ordered W0.5Mo0.5Se2 (P-6m2) was studied in r²SCAN+rVV10, where its ∂Eg/∂p equals -86.7 meV/GPa, its calculated slope of Eg versus the natural logarithm of volume equals 3.38 eV, its calculated change in the smallest direct energy gap per unit volumetric strain equals -1.01 eV and its inverse volume compressibility equals 38.9 GPa.